First-principles data

AgBiCu<sub>15</sub>Ga<sub>8</sub>Al<sub>7</sub>Te<sub>32</sub> [P1]; HSEsol; mean atomic volume: 27 A^3/atom
In4GeTe4 [Pa-3]; r2SCAN+rVV10; mean atomic volume: 32 A^3/atom
Pt<sub>3</sub>Rh<sub>6</sub>Se<sub>16</sub> [P2/m]; r2SCAN+rVV10; mean atomic volume: 21 A^3/atom
CsLuSc4Zr2N8 [R-3m]; r2SCAN; mean atomic volume: 13 A^3/atom